Computed values

According to r2SCAN, the (11-1) surface of Zn20Al19Sb3As20S18 (Cm) has a surface energy σ of 0.69 J/m2. According to r2SCAN, the (110) surface of orthorhombic Na3MnO4 (Pmn2_1, No. 31) has a surface energy σ of 0.40 J/m2. At the r2SCAN level, the (001) surface of orthorhombic ScTiNiSi2 (Pmmn, No. 59) (NM calculation) shows a surface energy σ of 1.96 J/m2. According to r²SCAN+rVV10, the (230) surface of MgIn2SnN4 (Pmn21) has a surface energy σ of 1.75 J/m2. At the r2SCAN level, the (201) surface of orthorhombic WPtSi4 (Cmce, No. 64) shows a surface energy σ of 1.31 J/m2. According to r2SCAN, the (211) surface of cubic Ba4Sr4Zn4TaW3O24 (P-43m, No. 215) has a surface energy σ of 1.04 J/m2. At the r²SCAN+rVV10 level, the (101) surface of tetragonal Al2GeTe (I-42d, No. 122) (remark: may be polar) shows a surface energy σ of 0.90 J/m2. At the r2SCAN level, the (110) surface of Ti7Ge16OsO48 (P2) shows a surface energy σ of 0.72 J/m2. According to r2SCAN, the (001) surface of monoclinic Zn20Al19As18P3S20 (Cm, No. 8) (remark: may be polar) has a surface energy σ of 0.85 J/m2. According to r²SCAN+rVV10, the (111) surface of monoclinic Ir4Si3As2Te3 (C2, No. 5) (remark: may be polar) has a surface energy σ of 1.43 J/m2. At the r2SCAN level, the (131) surface of orthorhombic La4Ni3O10 (Cmce, No. 64) shows a surface energy σ of 1.32 J/m2. According to r2SCAN, the (010) surface of orthorhombic Li3Ti3Nb5Co8Si8 (Amm2, No. 38) (NM calculation) has a surface energy σ of 2.82 J/m2.